Calculated properties

Crystal  Case  Theory  Remark  Result
F at the Σ5 symmetric tilt grain boundary with [001] tilt axis and (310) GB plane in bcc W  substitutional at a W site 1.2 Å from the GB plane, one solute per 0.79 nm²  r2SCAN meta-GGA  this method missed its lab check  ΔE_seg (bulk W substitutional reference, negative = exothermic segregation) -2.05 eV
amorphous In-Ga-Zn oxide (In:Ga:Zn = 4:2:3)  O atom (bonded to 3 In at 2.12 to 2.21 Å), defect-free, quenched sample 6  r2SCAN with semicore states  such values missed their lab check; a learned potential made the glass  ¹⁷O quadrupole coupling constant (C_Q) 4.09 MHz